Calculated properties

We ran ωB97M-V/SMD//B3LYP-D4 with no outer waters on aqueous [Cr(C4H5O6)(H2O)4]²⁺ (octahedral, quartet, ligand bound by 1 alcohol OH and 1 carboxyl O, protonated at alcohol O, carboxyl O and coordinated alcohol O; ligand, in any protonation state: L-tartrate) and found that its Cr–O(carboxy) WBI is 0.50, its Cr–ligand alcohol OH Wiberg bond index is 0.35, its Cr–Ow Wiberg bond index (min) is 0.32 and its largest Cr–O(water) Wiberg bond index is 0.37.